First-principles data

1. isolated Fe adatom on single-layer MoSe₂: r2SCAN+rVV10 shortest distance to an Se atom at the most stable adsorption site 2.26 angstrom, height h at the preferred adsorption site, above the top atom of the clean surface 1.01 angstrom, Bader partial charge at the energetically preferred site 0.57 e, adatom local spin magnetic moment, magnitude, by Hirshfeld analysis at the energetically most favourable site 2.48 μ_B